Calculated properties

We ran transition-state theory on r²SCAN+rVV10 (no better than guessing on published processes) on the initial uptake of MoOCl4 with no inhibitor on Si(100)-(2×1), with one Cl on each dimer atom versus amorphous SiO2 with 4.1 OH per nm² (precursor at 10 Pa) (remark: this method missed its lab check on sticking probabilities; first steps on ideal surfaces, not a film's selectivity; one patch of a glass that a learned potential made; the limits are for a further step that takes 1 s or no time; the slab has a lower form; this approach missed its lab check on selectivity; uptake on Cl-terminated Si may be too low) and found that its lower limit of log10 of the uptake rate on Cl-terminated Si over that on SiO2 (250 °C) is -15.9, its lower limit of log10 of the uptake rate on Cl-terminated Si over that on SiO2 (400 °C) is -15.2, its lower limit of log10 of the uptake rate on Cl-terminated Si over that on SiO2 (550 °C) is -14.5, its upper limit of log10 of the uptake rate on Cl-terminated Si over that on SiO2 (250 °C) is -10.5, its upper limit of log10 of the uptake rate on Cl-terminated Si over that on SiO2 (400 °C) is -8.4 and its upper limit of log10 of the uptake rate on Cl-terminated Si over that on SiO2 (550 °C) is -6.8.